Simulation summary

compound; symmetry; case; method; electron affinity [eV]
rhombohedral Al2PAs; R3m, rhombohedral; (11-20) slab, 11.9 Å film; r2SCAN; 4.33
In3GaN3As; P3m1; (11-20) surface, 3.6 Å film; revPBE+D3(BJ); 3.82